Simulation summary

Formula, Symmetry, Functional, Lowest Γ-point phonon frequency excluding acoustic modes (imaginary reported as negative) [cm-1]
Zr2WSi2, P4/mbm, GGA-PBEsol, 100.1
tetragonal CaRu4Sn6, #121, GGA-PBEsol, 66.01
rhombohedral ordered Mg0.2Cd0.2Zn0.6Te, #160, PET-OMat-S+D3(BJ) (machine-learned potential), 21.94
hexagonal Ca3PdGa3Ge2, #189, GGA-PBEsol, 89.91
monoclinic MgHg2SeTe2, #8, PET-MAD-S 1.6 (machine-learned potential), 20.42
orthorhombic Ca3MgIn, #63, PET-OMAD-S (machine-learned potential), 44.25
tetragonal NiAsO4, #109, MACE-MPA-0 (machine-learned potential), 114.5
monoclinic Ga5AlN3Sb3, #8, GGA-PBEsol, 66.96
tetragonal Fe4Co3PtNi2, #99, r²SCAN, 75.84
rhombohedral Sc4Pd2AgIn, #166, SevenNet-l3i5 (machine-learned potential), -36.19
tetragonal Rh4Ni5, #139, SevenNet-0 (machine-learned potential), 108.8
tetragonal CaTiIr2Ge, #119, GGA-PBEsol, 114.7
orthorhombic BiInSe3, #62, GGA-PBEsol, 14.52
monoclinic ordered Hf0.75Zr0.25S0.5Se1.5, #6, PET-MAD-S 1.6+D3(BJ) (machine-learned potential), 37.44
hexagonal FeCo3Ni3, #176, GGA-PBEsol, 169.6
tetragonal Ti3VFe4, #123, MACE-MPA-0 (machine-learned potential), 93.77
cubic CoCu2, #225, MACE-MPA-0 (machine-learned potential), 152.2
orthorhombic ordered Hf0.5Ti0.5NbO4, #35, GGA-PBEsol, 76.46
orthorhombic Sr3As2, #71, GGA-PBEsol, 66.93
tetragonal Co3Pt, #139, MEAM (force field), 103.6
rhombohedral Li4BaBi2, #166, GGA-PBEsol, 45.05
cubic MnIrCoAl, #216, SevenNet-0 (machine-learned potential), 118.2
tetragonal Fe2PtAu, #123, SevenNet-l3i5 (machine-learned potential), 64.10
tetragonal Ag2HgGeSe4, #121, SevenNet-0 (machine-learned potential), 17.23